Ag2CuAsSe4 (I-4) by r2SCAN with spin–orbit coupling (remark: The undoped crystal's own electrons and holes change the coefficient by 10 μV/K or more up to 10¹⁹ per cm³ at 300 K, up to 10²⁰ at 600 K and up to 10²⁰ at 900 K, and the second set's often at heavier doping and lower temperature too. Those values, of which some even have their sign reversed, hang on the gap, and on giving electrons and holes the same relaxation time. r2SCAN can close a real gap. HSE06 gives these bands a gap of 0.41 eV) => undoped conductivity over relaxation time (300 K) 0.74 ×10¹⁸ per Ω m s, undoped conductivity over relaxation time (600 K) 2.7 ×10¹⁸ per Ω m s, undoped conductivity over relaxation time (900 K) 6.1 ×10¹⁸ per Ω m s
NbIrS4 (Pmn21), at 300 K by r2SCAN+rVV10 => frequency below which heat is carried in 100 nm grains (50%) 80 cm-1, frequency below which heat is carried in 100 nm grains (90%) 157 cm-1
Ti2FePtSb2 (I-42d) by r2SCAN => strongest Raman line 201 cm-1, strongest Raman line percent of area 15, strongest Raman line efficiency 2800 ×10⁻⁹ per cm per sr, total Raman efficiency 18000 ×10⁻⁹ per cm per sr, mean electronic permittivity 19.27
PbFCl-type BaHBr, free carriers (electrons) by HSE06 with spin–orbit coupling => Seebeck coefficient at 900 K (doping 1e+18 per cm³) -553 μV/K, Seebeck coefficient at 900 K (doping 1e+19 per cm³) -356 μV/K, Seebeck coefficient at 900 K (doping 1e+20 per cm³) -171 μV/K
Li2ZnSn (Fm-3m) by r2SCAN with spin–orbit coupling (remark: The undoped crystal's own electrons and holes change the coefficient by 10 μV/K or more up to 10²¹ per cm³ at 300 K, up to 10²¹ at 600 K and up to 10²¹ at 900 K, and the second set's often at heavier doping and lower temperature too. Those values hang on the overlap, and on giving electrons and holes the same relaxation time. r2SCAN can close a real gap. HSE06 gives these bands no gap) => undoped carriers of each sign (300 K) 5.6e+21 per cm³, undoped carriers of each sign (600 K) 5.7e+21 per cm³, undoped carriers of each sign (900 K) 5.7e+21 per cm³
MnVO4 (Imma), at 300 K by r2SCAN+U => lattice thermal conductivity 12 W/(m K), isotopically pure lattice thermal conductivity 13 W/(m K), lattice thermal conductivity in 100 nm grains 8.5 W/(m K), lattice thermal diffusivity 4.4 mm²/s, isochoric heat capacity 2.84 MJ/(m³ K), heat capacity weighted anharmonic linewidth percent of frequency 1.8
Bi4Se5S (C2/m) by HSE06 with spin–orbit coupling => undoped Seebeck coefficient with scattering by density of states (300 K) -133 μV/K, undoped Seebeck coefficient with scattering by density of states (600 K) -97 μV/K, undoped Seebeck coefficient with scattering by density of states (900 K) -94 μV/K
Li7SbO6 (R3) by r2SCAN => formation energy -2.00 eV/atom
GaSiO3 (P-31m), free carriers (electrons) by HSE06 with spin–orbit coupling => Seebeck coefficient at 900 K (doping 1e+18 per cm³) -568 μV/K, Seebeck coefficient at 900 K (doping 1e+19 per cm³) -374 μV/K, Seebeck coefficient at 900 K (doping 1e+20 per cm³) -208 μV/K, Seebeck coefficient at 900 K (doping 1e+21 per cm³) -127 μV/K
SrMg2Pd (Cmcm) by r2SCAN => rms displacement at 298 K (Sr, a) 0.119 Å, rms displacement at 298 K (Sr, b) 0.109 Å, rms displacement at 298 K (Sr, c) 0.125 Å, rms displacement at 298 K (Mg, a) 0.115 Å, rms displacement at 298 K (Mg, b) 0.131 Å, rms displacement at 298 K (Mg, c) 0.112 Å
LiAlGe (F-43m), electrons by HSE06 with spin–orbit coupling => Seebeck coefficient at 600 K (doping 1e+18 per cm³) -173 μV/K, Seebeck coefficient at 600 K (doping 1e+19 per cm³) -309 μV/K, Seebeck coefficient at 600 K (doping 1e+20 per cm³) -142 μV/K
Co2FeSi (Fm-3m) by r2SCAN => magnetisation 1.59 T, spin polarisation at Fermi level 70 %; vs observed: saturation magnetisation 1.546 T (bulk)
1T-Ta2CS2 by r2SCAN+rVV10 => rms displacement along one axis at 298 K (Ta) 0.065 Å, rms displacement along one axis at 298 K (C) 0.070 Å, rms displacement along one axis at 298 K (S) 0.071 Å
AgGaGeS4 (I-4), at 600 K by r2SCAN => lattice thermal conductivity (a) 1.2 W/(m K), lattice thermal conductivity (b) 1.2 W/(m K), lattice thermal conductivity (c) 1.3 W/(m K)
η-Ti3N2 (R-3m) by r2SCAN => superconducting temperature at other mu star (0.10) 0.46 K, superconducting temperature at other mu star (0.16) 0.00 K
zircon-type TbAsO4, at 300 K by r2SCAN => lattice thermal conductivity (a) 10 W/(m K), lattice thermal conductivity (b) 10 W/(m K), lattice thermal conductivity (c) 13 W/(m K)